Simulation summary

r2SCAN+U gives a random alloy of YTi0.125Al0.875O3 (space group Pnma) a ΔHf of -3.70 eV atom⁻¹. hybrid DFT (HSE06) gives Ga_Cu in copper beryllium gallium selenide (CuBeGaSe3) (space group Cm) (remark: further charges may be stable) a (2+/1+) level relative to the valence band maximum of 1.04 eV, a (2+/1+) level's depth below the conduction band minimum of 0.76 eV, a (1+/0) level relative to the valence band maximum of 1.05 eV and a (1+/0) level's depth below the conduction band minimum of 0.74 eV. r2SCAN+U gives the (010) surface of ZnVO3 (space group Cmcm) (ending in O over ZnV) an occupied surface-state energy relative to the VBM of 0.48 eV and a direction-averaged surface stress (tensile positive) of -1.5 N/m. r2SCAN with HSE06 band edges gives P vacancy in MgBeSi2P4 (space group I-4) (remark: further charges may be stable) a free-to-bound emission linewidth at 300 K (electron capture in charge state +1) of 0.29 eV. r2SCAN+rVV10 with HSE06 band edges gives V_Hg in magnesium mercury selenide (MgHgSe2) (space group Cm) (on the 2a site, fractional coordinates 0.75, 0, 0.24) a (1−/2−) level relative to the valence band maximum of 0.94 eV and a (1−/2−) level's depth below the conduction band minimum of 0.56 eV. DD-RSH-CAM predicts that Mg_Zn in magnesium cadmium zinc oxide (MgCd2ZnO4) (space group Imma) (remark: further charges may be stable) has a (2+/0) level relative to the valence band maximum of 0.27 eV and a (2+/0) level's depth below the conduction band minimum of 2.63 eV. DFT (r2SCAN) predicts that indium hafnium nitride (InHf3N2) (space group P6_3/mmc) has a volume per atom of 15.0 Å³/atom. DFT (r2SCAN) gives InNbO4 (space group P2/c) a convex hull distance ΔE_hull of 0.0 meV atom⁻¹, an atomisation energy per atom of 5.88 eV atom⁻¹ and a crystallographic density Dx of 6.22 g/cc. r2SCAN+rVV10 predicts that the β-SnSe(010) surface (space group Cmcm) (Sn termination above Se) has a γ_surf of 0.26 J/m². hybrid DFT (HSE06) predicts that W_As in tetragonal As2O5 (on the 4a site, fractional coordinates 0.1, 0.1, 0) (remark: further charges may be stable) has a (1+/0) level relative to the valence band maximum of 3.06 eV and a (1+/0) level's depth below the conduction band minimum of 0.63 eV. DFT (r2SCAN) predicts that the (001) surface of Sc2Rh2Ga3 (space group C2/m) (ending in Ga over Sc) has a direction-averaged surface stress (tensile positive) of 0.7 N/m. r2SCAN+rVV10 gives the (10-12) surface of strontium cadmium antimonide (SrCd2Sb2) (space group P-3m1) (half a layer of Sr termination above Cd) a γ_surf of 0.66 J/m².